crystal & space group & method & remark & formation energy [eV per atom] \\
\hline
monoclinic Y$_{2}$HfTiO$_{7}$ & Cm & r2SCAN & - & -3.65 \\
monoclinic CdP$_{4}$ & P2$_{1}$/c & LDA & - & -0.08 \\
cubic ScAl$_{3}$N$_{4}$ & Pm$\bar{3}$m & r2SCAN & - & -1.45 \\
Au4SSe & Amm2 & LDA & doubtful: it includes the strain energy of another functional's geometry & 0.24 \\
rhombohedral Bi$_{2}$FeAlO$_{6}$ & R3 & PBE & - & -1.61 \\
In6P4AsSb & Cm & r2SCAN & doubtful: it includes the strain energy of another functional's geometry & -0.31 \\
rhombohedral Ru$_{4}$GeSi$_{3}$ & R3 & PBE & doubtful: it includes the strain energy of another functional's geometry & -0.48 \\
trigonal Ta$_{4}$WMoC$_{6}$ & P3m1 & PBEsol & - & -0.40 \\